Calculated properties

| Compound | System | Theory | Remark | Calculated mean energy of the S p level in the gap (above the valence band edge) [eV] | Calculated bottom of the S p level in the gap (above the valence band edge) [eV] | Calculated top of the S p level in the gap (above the valence band edge) [eV] | Filling of the S p level in the gap [%] | Share on S of the S p level in the gap [%] |
|---|---|---|---|---|---|---|---|---|
| S-doped SnO2 (P42/mnm, 3.12% of O sites substituted, 1.7×10²¹ cm⁻³) | periodic array of neutral dopants, at the undoped r2SCAN lattice, site symmetry m, no spin-orbit coupling | HSE06 on r²SCAN geometries | not checked against measurements; another form is close in energy, and other methods may prefer it | 0.76 | 0.72 | 0.79 | 100 | 51 |